Computed values

According to DFT-HSE06, monoclinic RhCu$_5$(0 1 0) surface (C2/m) (5.4 Å thick film) (remark: doubtful: it includes the strain energy of another functional's geometry) has a γ$_{surf}$ of 1.6 J m-2.